Simulation summary

Formula; Symmetry; Case; Theory; Remark; Energy relative to the ordered Cmmm structure [meV/atom]
NbW; R-3m; -; PET-OMAD-S (machine-learned potential); -; 0.776
TaW; I41/amd; -; GGA-PBEsol; doubtful: it includes the strain energy of another functional's geometry; 0.829
LaSc₃N₄; Cmmm, No. 65; P-1 order; PET-OMAD-S (machine-learned potential); -; -0.748
SnSi3O8; Immm; -; HSE; doubtful: it includes the strain energy of another functional's geometry; 9.783
ordered Ge₀.₂₅Si₀.₇₅O₂; Imm2, No. 44; -; PW91; doubtful: it includes the strain energy of another functional's geometry; 2.791
ordered Mg₀.₅Zn₀.₅O; Ima2, No. 46; -; SevenNet-l3i5 (machine-learned potential); -; -2.186
ReMoO₆; P6/mmm, No. 191; -; GGA-PBE; doubtful; 9.366
ordered Na₀.₇₅Rb₀.₂₅F; Cmmm, No. 65; Imma order with 42% unlike pairs; GGA-PBE; -; -0.004
ordered Sn₀.₅Ge₀.₅O₂; P4̄2₁m, No. 113; -; rigid-ion Morse (force field); -; 2.082